First-principles data

- amorphous InGaZnO$_{4}$ generated with a cooling rate of 270 K/ps, O atom (bonded to 2 In and 1 Ga; 3.27 Å from the defect) at interstitial H (charge +1; as a hydroxyl; nearest metals Zn at 2.6 Å, Zn at 2.6 Å, Zn at 2.7 Å, In at 2.9 Å and Ga at 3.1 Å): LAK on r2SCAN geometries (remark: such values missed their lab check; a learned potential made the glass) oxygen-17 quadrupolar coupling C_Q 3.71 MHz